Calculations on polar orthorhombic (Pca21) Hf0.5Zr0.5O2 with W on 6.25% of the cation sites and compensating vacancies on 3.12% of the cation sites (stress-free, one quasi-random Zr15Hf14W2O64 cell) with r2SCAN yield an average low-frequency dielectric constant at constant strain of 25.7, a static dielectric constant along the long a axis at fixed strain of 22.2, a strain-clamped static dielectric constant εbb of 26.3 and an εcc(0) at fixed strain, c being the polar axis of 28.5. Calculations on P42/nmc tetragonal ZrO₂, Ni on 9.38% of cation sites, compensating O vacancies on 4.69% of O sites (unstressed, disorder represented by a single Zr₂₉Ni₃O₆₁ quasirandom cell) with r²SCAN+rVV10 (remark: this method missed its lab check) yield an average low-frequency dielectric constant at constant strain of 33.4, a smallest principal value of εr^S (static) of 25.5, an intermediate principal static dielectric constant at constant strain of 33.2 and a highest principal component of the static clamped-strain permittivity of 41.4. Calculations on Sm-substituted polar orthorhombic Hf₀.₅Zr₀.₅O₂ with Sm on 6.25% of cation sites and 1.56% of the O sites vacant to compensate it (unstressed, disorder represented by a single Hf₁₅Zr₁₅Sm₂O₆₃ quasirandom cell) with PBEsol yield an average low-frequency dielectric constant at constant strain of 24.6, a static dielectric constant along the long a axis at fixed strain of 21.3, a strain-clamped static dielectric constant εbb of 26.3 and an εcc(0) at fixed strain, c being the polar axis of 26.0. Calculations on TiO₂ in the anatase structure with Ti-site substitution of 1 Si per 16 f.u. (stress-free, space group P-4m2, the ideal anatase cell's axes a ≤ b, single domain at 0 K and fixed strain) with LDA (remark: the same calculation in r2SCAN+rVV10 missed its lab check) yield an average static dielectric constant of 39.0, a static εr (E ∥ a) of 45.8, a static dielectric constant along b of 45.8 and a static dielectric constant along c of 25.4. With LDA, we obtain for perovskite-type BaTiO₃ in which magnesium replaces 1 of the barium atoms in 8 formula units (P4mm, relaxed at zero stress, pseudocubic axes a ≤ b ≤ c, monodomain, mechanically clamped response at 0 K) (remark: the same calculation in r2SCAN+rVV10 missed its lab check; the cell is polar, so this may be a frozen ferroelectric's response) an average static dielectric constant of 113, a static εr (E ∥ a) of 158, a static dielectric constant along b of 158 and a static dielectric constant along c of 23.2. Calculations on MgO in the rock-salt structure with Be occupying 6 of the 16 Mg sites in the cell (monodomain at 0 K and constant strain, one unstressed quasi-random configuration, SG P1, pseudocubic lattice parameters a ≤ b ≤ c) with PBEsol (remark: the same calculation in r2SCAN+rVV10 missed its lab check; the rock-salt cell is probably only metastable; the rock-salt cell is far from its ideal form; r2SCAN+rVV10 misses the rise in permittivity seen in real (Be,Mg)O films) yield an average static dielectric constant of 9.86, a static εr (E ∥ a) of 7.76, a static dielectric constant along b of 12.2 and a static dielectric constant along c of 9.58. Calculations on monoclinic (P21/c) ZrO2 with Lu on 6.25% of the cation sites and compensating vacancies on 1.56% of the O sites (clamped to the polar phase's (111) plane at +2% biaxial strain, in its own lowest orientation, one quasi-random Zr30Lu2O63 cell) with LDA (remark: not checked against measurements) yield an average low-frequency dielectric constant at constant strain of 20.3, a clamped static out-of-plane κ for a long axis about 55° and a 2-fold axis about 55° to the film normal, the normal lying in the obtuse angle of 20.6, an average high-frequency dielectric constant ε∞ of 5.38, a smallest principal value of εr^S (static) of 17.6, an intermediate principal static dielectric constant at constant strain of 21.1 and a highest principal component of the static clamped-strain permittivity of 22.3. Calculations on a (110) superlattice of rutile TiO2 and ZrO2 (3 and 1 cation planes in turn, stress-free, space group P1, the ideal rutile cell's axes a ≤ b, single domain at 0 K and fixed strain) with LDA (remark: the same calculation in r2SCAN+rVV10 missed its lab check; the rutile cell can't hold a distortion that may lower it; functionals give different space groups; the cell is polar, so this may be a frozen ferroelectric's response; undoped rutile TiO2 comes out much too soft) yield an average static dielectric constant of 157, a static dielectric constant perpendicular to the layers of 124, a static εr (E ∥ a) of 103, a static dielectric constant along b of 101 and a static dielectric constant along c of 268. Calculations on polar orthorhombic (Pca21) Hf0.5Zr0.5O2 with Ge on 6.25% of the cation sites ((111) film at +2% biaxial strain, one quasi-random Hf15Zr15Ge2O64 cell) with LDA (remark: not checked against measurements) yield an average low-frequency dielectric constant at constant strain of 26.7, a static relative permittivity εr along the film normal at constant strain of 26.9, an average high-frequency dielectric constant ε∞ of 5.27, a static dielectric constant along the long a axis at fixed strain of 20.3, a strain-clamped static dielectric constant εbb of 29.3 and an εcc(0) at fixed strain, c being the polar axis of 30.5. Calculations on P42/nmc tetragonal HfO₂, Gd on 6.25% of cation sites, compensating O vacancies on 1.56% of O sites (coherent with the (111) plane of the polar phase at +1% biaxial strain, in its own most stable orientation, one SQS supercell (Hf₃₀Gd₂O₆₃)) with PBEsol (remark: the same calculation in r2SCAN+rVV10 missed its lab check; the tetragonal cell is distorted, and is tetragonal only on average) yield an average low-frequency dielectric constant at constant strain of 31.0, a static κ normal to the film at fixed strain, fourfold axis about 55° off the film normal of 28.0, a smallest principal value of εr^S (static) of 20.8, an intermediate principal static dielectric constant at constant strain of 32.4 and a highest principal component of the static clamped-strain permittivity of 39.8. Calculations on P42/nmc tetragonal Hf₀.₅Zr₀.₅O₂, Ca on 3.12% of cation sites, compensating O vacancies on 1.56% of O sites (coherent with the (111) plane of the polar phase at 0% biaxial strain, in its own most stable orientation, one SQS supercell (Zr₁₆Hf₁₅CaO₆₃)) with r2SCAN (remark: the same calculation in r2SCAN+rVV10 missed its lab check; functionals disagree widely) yield an average low-frequency dielectric constant at constant strain of 71.7, a static κ normal to the film at fixed strain, fourfold axis about 55° off the film normal of 95.1, a smallest principal value of εr^S (static) of 19.6, an intermediate principal static dielectric constant at constant strain of 68.7 and a highest principal component of the static clamped-strain permittivity of 126.9. Calculations on polar orthorhombic (Pca21) ZrO2 with Te on 12.5% of the cation sites (stress-free, one quasi-random Zr28Te4O64 cell) with r²SCAN+rVV10 yield an average low-frequency dielectric constant at constant strain of 29.4, a static dielectric constant along the long a axis at fixed strain of 31.1, a strain-clamped static dielectric constant εbb of 30.0 and an εcc(0) at fixed strain, c being the polar axis of 27.0. Calculations on TiO₂ in the anatase structure with Ti-site substitution of 3 Ge per 8 f.u. (single SQS, zero stress, space group P2, ideal anatase axes with a ≤ b, single domain at 0 K and constant strain) with r²SCAN+rVV10 with PBEsol's Born charges and ε∞ (remark: this method missed its lab check) yield an average static dielectric constant of 24.4, a static εr (E ∥ a) of 26.5, a static dielectric constant along b of 26.5 and a static dielectric constant along c of 20.0. With LDA, we obtain for polar orthorhombic (Pca21) ZrO₂ with Ti on 6.25% of the cation sites ((001) film, εxx = εyy = 0%, single SQS cell (Zr₃₀Ti₂O₆₄)) (remark: not checked against measurements) an average low-frequency dielectric constant at constant strain of 26.6, a static relative permittivity εr along the film normal at constant strain of 27.6, an average high-frequency dielectric constant ε∞ of 5.64, a static dielectric constant along the long a axis at fixed strain of 22.7, a strain-clamped static dielectric constant εbb of 29.3 and an εcc(0) at fixed strain, c being the polar axis of 27.6. With r²SCAN+rVV10 with PBEsol's Born charges and ε∞, we obtain for the Ruddlesden-Popper form of Sr₂ZrO₄ ((001) film biaxially strained by +2%, P42/ncm structure, indexed on the parent RP cell with a ≤ b, single domain, clamped at constant strain, 0 K) (remark: not checked against measurements) an average static dielectric constant of 23.9, a static dielectric constant perpendicular to the film of 13.6, a static εr (E ∥ a) of 29.1, a static dielectric constant along b of 29.1 and a static dielectric constant along c of 13.6. With PBEsol, we obtain for titanium-doped tetragonal-phase HfO₂ (P42/nmc), doping level 6.25% of cation sites (coherent with the (111) plane of the polar phase at +2% biaxial strain, in its own most stable orientation, one SQS supercell (Hf₃₀Ti₂O₆₄)) (remark: the same calculation in r2SCAN+rVV10 missed its lab check; the tetragonal cell is distorted, and is tetragonal only on average) an average low-frequency dielectric constant at constant strain of 41.8, a static κ normal to the film at fixed strain, fourfold axis about 55° off the film normal of 36.6, a smallest principal value of εr^S (static) of 19.8, an intermediate principal static dielectric constant at constant strain of 36.7 and a highest principal component of the static clamped-strain permittivity of 68.9. With r²SCAN+rVV10 with PBEsol's Born charges and ε∞, we obtain for RP-phase Sr₄Ti₃O₁₀ with 1 Zr_Ti per 2 f.u. (stress-free, space group C2/m, the ideal Ruddlesden-Popper cell's axes a ≤ b, single domain at 0 K and fixed strain) (remark: this method missed its lab check) an average static dielectric constant of 134, a static εr (E ∥ a) of 178, a static dielectric constant along b of 178 and a static dielectric constant along c of 46.3. With r²SCAN+rVV10, we obtain for P42/nmc tetragonal ZrO₂, Cd on 9.38% of cation sites, compensating O vacancies on 4.69% of O sites (unstressed, disorder represented by a single Zr₂₉Cd₃O₆₁ quasirandom cell) (remark: this method missed its lab check; the tetragonal cell is distorted, and is tetragonal only on average) an average low-frequency dielectric constant at constant strain of 31.8, a smallest principal value of εr^S (static) of 26.6, an intermediate principal static dielectric constant at constant strain of 33.4 and a highest principal component of the static clamped-strain permittivity of 35.5. Calculations on the 12-formula-unit rutile TiO₂ cell containing 3 Sc in place of Ti and 1 more in interstitial positions (lowest-energy ordering found, stress-free lattice, symmetry P1, ideal rutile axes chosen so that a ≤ b, single domain, mechanically clamped response at 0 K) with LDA (remark: the same calculation in r2SCAN+rVV10 missed its lab check; the rutile cell can't hold a distortion that may lower it; undoped rutile TiO2 comes out much too soft) yield an average static dielectric constant of 59.2, a static εr (E ∥ a) of 47.7, a static dielectric constant along b of 68.3 and a static dielectric constant along c of 61.4. With PBEsol, we obtain for perovskite CaTiO3 ((001) film at -1% biaxial strain, space group Pm, pseudocubic axes a ≤ b, single domain at 0 K and fixed strain) (remark: the same calculation in r2SCAN+rVV10 missed its lab check; functionals disagree over twofold along one direction; functionals disagree on whether it's polar; the cell is polar, so this may be a frozen ferroelectric's response; r2SCAN+rVV10 overestimates undoped CaTiO3's permittivity) an average static dielectric constant of 136, a static dielectric constant perpendicular to the film of 137, a static εr (E ∥ a) of 134, a static dielectric constant along b of 137 and a static dielectric constant along c of 137. With PBEsol, we obtain for rutile-phase TiO₂ with 1 substitutional Ge on the Ti sublattice per 8-formula-unit supercell (stress-free, space group C2/m, the ideal rutile cell's axes a ≤ b, single domain at 0 K and fixed strain) (remark: the same calculation in r2SCAN+rVV10 missed its lab check; undoped rutile TiO2 comes out much too soft) an average static dielectric constant of 161, a static εr (E ∥ a) of 141, a static dielectric constant along b of 141 and a static dielectric constant along c of 203. With PBEsol, we obtain for P42/nmc tetragonal HfO₂, Sc on 12.5% of cation sites, compensating O vacancies on 3.12% of O sites (coherent with the (111) plane of the polar phase at +2% biaxial strain, in its own most stable orientation, one SQS supercell (Hf₂₈Sc₄O₆₂)) (remark: the same calculation in r2SCAN+rVV10 missed its lab check; the tetragonal cell is distorted, and is tetragonal only on average) an average low-frequency dielectric constant at constant strain of 27.1, a static κ normal to the film at fixed strain, fourfold axis about 55° off the film normal of 23.7, a smallest principal value of εr^S (static) of 20.5, an intermediate principal static dielectric constant at constant strain of 29.5 and a highest principal component of the static clamped-strain permittivity of 31.3. Calculations on ZrO₂ in the polar orthorhombic phase (space group Pca2_1, No. 29) with uncompensated V_O on 1.56% of O sites ((111)-oriented layer strained -2% along both in-plane axes, Zr₃₂O₆₃ cell) with r2SCAN (remark: not checked against measurements) yield an average low-frequency dielectric constant at constant strain of 24.6, a static relative permittivity εr along the film normal at constant strain of 25.9, an average high-frequency dielectric constant ε∞ of 5.25, a static dielectric constant along the long a axis at fixed strain of 21.0, a strain-clamped static dielectric constant εbb of 25.8 and an εcc(0) at fixed strain, c being the polar axis of 26.8. With PBEsol, we obtain for (La, Nb) co-doped monoclinic ZrO₂ (P21/c) with 6.25% La and 6.25% Nb on the cation sites (coherent with the (001) plane of the polar phase at -2% biaxial strain, in its own most stable orientation, one SQS supercell (Zr₂₈La₂Nb₂O₆₄)) (remark: not checked against measurements) an average low-frequency dielectric constant at constant strain of 21.6, a static relative permittivity perpendicular to the film plane, strain held fixed, long axis along the normal and twofold axis lying in the plane of 17.7, an average high-frequency dielectric constant ε∞ of 5.40, a smallest principal value of εr^S (static) of 17.6, an intermediate principal static dielectric constant at constant strain of 22.5 and a highest principal component of the static clamped-strain permittivity of 24.9.